Simulation summary

Q: What does ωB97X-D3(BJ) give for the gas-phase activation of SiH₂Cl₂ by Rh(Me-amd)(CO)₂ to give the oxidative addition product RhH(Me-amd)(SiHCl₂)(CO)₂ (Me-amd: N,N'-dimethylacetamidinate)?
A: The Si-H distance (broken bond, in the product) is 2.48 Å, the Si-H Mayer bond order (broken bond, in the product) is 0.08, the Rh-Si distance (new bond in the product) is 2.29 Å, the Rh-Si Mayer bond order (new bond in the product) is 0.86, the Rh-H distance (new bond in the product) is 1.57 Å and the Rh-H Mayer bond order (new bond in the product) is 0.82.

Q: What does harmonic transition-state theory on RPBE//rev-vdW-DF2 give for the reaction Ru(dmbd)(CO)3* → Ru(CH3C(CH2)C(CH2)CH2)(CO)3* + H* on Al-terminated RuAl(100) precovered with 4.3 C2H5 per nm² (1.61 nm² cell, dmbd: 2,3-dimethylbutadiene) (remark: may be too fast, as any rise to the separated fragments isn't counted)?
A: The log10 of the reaction probability per collision from the gas (300 °C, if the layer doesn't block it) is -42.9.